First-principles data

| Crystal | Symmetry | Case | Method | Calculated band-gap energy [eV] |
|---|---|---|---|---|
| Sr5Se4Te | I4/m | (001) surface, 6.3 Å film | HSEsol | 3.18 |
| Na3Sr3Sb2Bi | P-62m, no. 189 | - | MS1 | 1.03 |